half-Heusler ErNiSb by GGA-PBEsol => density of states within about 0.4 eV of the Fermi energy 1.913 states/eV per atom, near-E_F spin polarization -75.80 %, largest single-site spin moment (m_max) 2.628 μB